Simulation summary

1. cubic Cs2GeCl6 (Fm-3m, cubic), (111) facet, 11.4 Å thick: DFT-LDA average nearest-neighbour interatomic distance 2.555 Å, separation of the film's two opposite outermost atomic planes 8.445 Å, shortest interatomic distance d_min 2.288 Å
2. orthorhombic W2MoSi6 (C222, orthorhombic), (001) facet, 6.6 Å thick: DFT (PBE) average nearest-neighbour interatomic distance 2.536 Å, separation of the film's two opposite outermost atomic planes 4.552 Å, shortest interatomic distance d_min 2.455 Å
3. tetragonal GaSn (I-4m2, tetragonal), (100) facet, 16.6 Å thick: DFT (PBE) average nearest-neighbour interatomic distance 2.932 Å, separation of the film's two opposite outermost atomic planes 14.53 Å, shortest interatomic distance d_min 2.901 Å
4. TiPdSi2 (Pmc21), (010) surface, 14.4 Å film: DFT (PBE) average nearest-neighbour interatomic distance 2.451 Å, separation of the film's two opposite outermost atomic planes 13.69 Å, shortest interatomic distance d_min 2.388 Å
5. alpha-Cr, (110) facet, 16.1 Å thick: DFT (PBE) (remark: doubtful) average nearest-neighbour interatomic distance 2.430 Å, separation of the film's two opposite outermost atomic planes 13.95 Å, shortest interatomic distance d_min 2.394 Å
6. orthorhombic ordered NbAs0.5P0.5 (Imm2, orthorhombic), (010) facet, 3.4 Å thick: DFT (PBE) average nearest-neighbour interatomic distance 2.450 Å, separation of the film's two opposite outermost atomic planes 4.822 Å, shortest interatomic distance d_min 2.411 Å
7. GeSb2S2Te2 (R3m), sheet, 1 layer: rVV10 average nearest-neighbour interatomic distance 2.834 Å, height difference Δz between the highest and lowest atoms 10.95 Å, a 4.111 Å
8. trigonal CSi3 (P3m1, trigonal), (11-20) facet, 8.4 Å thick: r2SCAN meta-GGA average nearest-neighbour interatomic distance 1.983 Å, separation of the film's two opposite outermost atomic planes 8.014 Å, shortest interatomic distance d_min 1.807 Å
9. cubic Li2AgAl (F-43m, cubic), (110) facet, 4.4 Å thick: DFT (PBEsol) average nearest-neighbour interatomic distance 2.591 Å, separation of the film's two opposite outermost atomic planes 2.904 Å, shortest interatomic distance d_min 2.503 Å
10. hexagonal InTe (P6_3/mmc, hexagonal), sheet, 3-layer: PBE+D3(BJ) average nearest-neighbour interatomic distance 2.825 Å, height difference Δz between the highest and lowest atoms 23.14 Å, average layer-to-layer distance 8.771 Å
11. rhombohedral BiSbSeTe2 (R3m, rhombohedral), sheet, 1-layer: PBE+D3(BJ) average nearest-neighbour interatomic distance 3.005 Å, height difference Δz between the highest and lowest atoms 7.176 Å, a 4.210 Å
12. monoclinic KO3Cl, (010) facet, 14.0 Å thick: r2SCAN meta-GGA average nearest-neighbour interatomic distance 1.739 Å, separation of the film's two opposite outermost atomic planes 13.34 Å, shortest interatomic distance d_min 1.476 Å
13. Al2CoCu (P4/mmm), (110) surface, 8.0 Å film: DFT (PBEsol) average nearest-neighbour interatomic distance 2.437 Å, separation of the film's two opposite outermost atomic planes 6.247 Å, shortest interatomic distance d_min 2.352 Å
14. PtSi2C2Sn (Imm2), (010) surface, 9.7 Å film: DFT (PBE) average nearest-neighbour interatomic distance 1.987 Å, separation of the film's two opposite outermost atomic planes 8.611 Å, shortest interatomic distance d_min 1.769 Å
15. orthorhombic Hf2NbTi2C5 (Imm2, orthorhombic), (010) facet, 4.5 Å thick: DFT (PBEsol) average nearest-neighbour interatomic distance 2.139 Å, separation of the film's two opposite outermost atomic planes 2.332 Å, shortest interatomic distance d_min 2.062 Å
16. rhombohedral BaMgC2O6 (R-3m, rhombohedral), (11-20) facet, 5.0 Å thick: r2SCAN meta-GGA average nearest-neighbour interatomic distance 1.493 Å, separation of the film's two opposite outermost atomic planes 4.585 Å, shortest interatomic distance d_min 1.250 Å
17. monoclinic TiZnTe4 (P2/m, monoclinic), (100) facet, 5.9 Å thick: DFT (PBEsol) average nearest-neighbour interatomic distance 2.669 Å, separation of the film's two opposite outermost atomic planes 3.765 Å, shortest interatomic distance d_min 2.613 Å
18. hexagonal MoGe (P6/mmm, hexagonal), (10-10) facet, 6.2 Å thick: DFT (PBE) average nearest-neighbour interatomic distance 2.585 Å, separation of the film's two opposite outermost atomic planes 4.641 Å, shortest interatomic distance d_min 2.534 Å
19. monoclinic Bi2Sb2Se3Te3 (Pm, monoclinic), sheet, 2-layer: PBE+D3(BJ) average nearest-neighbour interatomic distance 2.934 Å, height difference Δz between the highest and lowest atoms 17.15 Å, average layer-to-layer distance 9.774 Å
20. trigonal ordered Hg0.5Zn0.5S (P3m1, trigonal), (11-20) facet, 6.0 Å thick: DFT (PBE) average nearest-neighbour interatomic distance 2.352 Å, separation of the film's two opposite outermost atomic planes 4.491 Å, shortest interatomic distance d_min 2.272 Å
21. WSi2, (001) film, ≈12 Å thick, Si → Ge substitution at the outermost Si sites: DFT (PBEsol) average nearest-neighbour interatomic distance 2.604 Å, height difference Δz between the highest and lowest atoms 10.69 Å, separation between a replacement atom and the closest atom in the rest of the thin film 2.701 Å
22. cubic TiC, (001) facet, 12.9 Å thick: DFT (PBEsol) average nearest-neighbour interatomic distance 2.108 Å, separation of the film's two opposite outermost atomic planes 10.81 Å, shortest interatomic distance d_min 2.062 Å
23. rhombohedral SrPbPI (R3m, rhombohedral), sheet, 2-layer: rev-vdW-DF2 average nearest-neighbour interatomic distance 2.998 Å, height difference Δz between the highest and lowest atoms 13.67 Å, average layer-to-layer distance 8.423 Å
24. trigonal Mg2ZnO3 (P-3m1, trigonal), (10-10) facet, 7.8 Å thick: DFT (PBEsol) average nearest-neighbour interatomic distance 1.957 Å, separation of the film's two opposite outermost atomic planes 6.883 Å, shortest interatomic distance d_min 1.876 Å